Computed values

Compound & Space group & Case & Functional & Result \\
\hline
Ir$_{3}$In$_{2}$S$_{2}$ & R-3m, #166 & Ir-193 Moessbauer spectrometry & r2SCAN & Ir Mössbauer isomer shift with respect to iridium metal -1.12 mm/s \\
Y$_{4}$IrAl$_{12}$ & Im-3m, #229 & Ir-193 Moessbauer spectrometry & r2SCAN & Ir Mössbauer isomer shift with respect to iridium metal 0.18 mm/s; Mössbauer quadrupole splitting of iridium 0.00 mm/s \\
Ni$_{2}$Rh$_{2}$IrPt$_{2}$ & C2/m, #12 & Ir-193 Moessbauer spectrometry & r2SCAN & Ir Mössbauer isomer shift with respect to iridium metal 0.49 mm/s \\
Sr$_{2}$Rh$_{3}$IrGa$_{4}$ & P-4m2, #115 & Ir-193 Moessbauer spectrometry & r2SCAN & Ir Mössbauer isomer shift with respect to iridium metal 0.01 mm/s \\
CrRh2Ir & P4/mmm & 193Ir Mössbauer spectrum & r2SCAN & Ir Mössbauer isomer shift with respect to iridium metal 0.98 mm/s \\
Ir$_{2}$Zn$_{5}$Ga & Immm, #71 & Ir-193 Moessbauer spectrometry & r2SCAN & Ir Mössbauer isomer shift with respect to iridium metal -0.11 mm/s \\
Sc4IrAl & F-43m & 193Ir Mössbauer spectrum & r2SCAN & Ir Mössbauer isomer shift with respect to iridium metal 2.88 mm/s \\
Y$_{2}$CoIrAl$_{4}$ & Amm2, #38 & Ir-193 Moessbauer spectrometry & r2SCAN & Ir Mössbauer isomer shift with respect to iridium metal 1.32 mm/s \\
BaRhIrGa$_{2}$ & I-4m2, #119 & Ir-193 Moessbauer spectrometry & r2SCAN & Ir Mössbauer isomer shift with respect to iridium metal -0.08 mm/s \\
ScNi$_{4}$Ir & F-43m, #216 & Ir-193 Moessbauer spectrometry & r2SCAN & Ir Mössbauer isomer shift with respect to iridium metal 0.35 mm/s; Mössbauer quadrupole splitting of iridium 0.00 mm/s \\
HfIrPtZn & F-43m & 193Ir Mössbauer spectrum & r2SCAN & Ir Mössbauer isomer shift with respect to iridium metal 0.59 mm/s; Mössbauer quadrupole splitting of iridium 0.00 mm/s \\
YRu$_{2}$IrB & P4/mmm, #123 & Ir-193 Moessbauer spectrometry & r2SCAN & Ir Mössbauer isomer shift with respect to iridium metal 0.41 mm/s \\
AgSnIrS$_{3}$ & Cmcm, #63 & Ir-193 Moessbauer spectrometry & r2SCAN & Ir Mössbauer isomer shift with respect to iridium metal -0.83 mm/s \\
CaIr$_{2}$Al$_{3}$ & Cmcm, #63 & Ir-193 Moessbauer spectrometry & r2SCAN & Ir Mössbauer isomer shift with respect to iridium metal 0.41 mm/s \\
Hf3IrSi3 & C2/m & 193Ir Mössbauer spectrum & r2SCAN & Ir Mössbauer isomer shift with respect to iridium metal 0.24 mm/s \\
Cr$_{2}$IrB$_{2}$ & Immm, #71 & Ir-193 Moessbauer spectrometry & r2SCAN & Ir Mössbauer isomer shift with respect to iridium metal 1.10 mm/s \\
SrIrPdSi2 & I-4m2 & 193Ir Mössbauer spectrum & r2SCAN & Ir Mössbauer isomer shift with respect to iridium metal 0.15 mm/s \\
W$_{2}$IrPt & Pmm2, #25 & Ir-193 Moessbauer spectrometry & r2SCAN & Ir Mössbauer isomer shift with respect to iridium metal 0.76 mm/s \\
La$_{7}$Ir$_{2}$Te$_{2}$ & Imm2, #44 & Ir-193 Moessbauer spectrometry & r2SCAN & Ir Mössbauer isomer shift with respect to iridium metal 2.74 mm/s \\
K2AgIrCl6 & No. 148 & 193Ir nuclear gamma resonance (NGR) spectrum & r²SCAN+rVV10 & Ir Mössbauer isomer shift with respect to iridium metal -2.12 mm/s \\
Ra2ZnIrO6 & No. 225 & 193Ir nuclear gamma resonance (NGR) spectrum & r2SCAN & Ir Mössbauer isomer shift with respect to iridium metal 0.52 mm/s \\
La$_{2}$IrPd$_{3}$Si$_{4}$ & P-4m2, #115 & Ir-193 Moessbauer spectrometry & r2SCAN & Ir Mössbauer isomer shift with respect to iridium metal 0.23 mm/s \\
TaCoIr & P63/mmc & 193Ir Mössbauer spectrum & r2SCAN & Ir Mössbauer isomer shift with respect to iridium metal 0.95 mm/s \\
Ca$_{2}$Rh$_{3}$IrSi$_{4}$ & P-4m2, #115 & Ir-193 Moessbauer spectrometry & r2SCAN & Ir Mössbauer isomer shift with respect to iridium metal 0.27 mm/s \\